Simulation summary

Within rev-vdW-DF2, Me-amd adsorbed on Cu(111) (Me-amd: N,N'-dimethylacetamidinate) (remark: this method missed its lab check) is found to have a formation energy relative to CH₄(g), NH₃(g) and H₂(g) of 3.78 eV.
CH2CHC adsorbed on Si-terminated C54-TiSi2(111) was studied in optB88-vdW//rev-vdW-DF2 (remark: the same calculation in rev-vdW-DF2 missed its lab check), where its ΔE_f [CH₄(g)/H₂(g) reference] equals 3.32 eV.